{"formula": "AgBi₄Te₂", "sg": "P3̄m1, No. 164", "xc": "r2SCAN+rVV10", "ρ [g/cc]": 8.69, "decomposition energy (negative if stable) [meV atom⁻¹]": 25, "cohesive energy [eV/atom]": 2.73, "N(EF) [per eV per atom]": 0.054}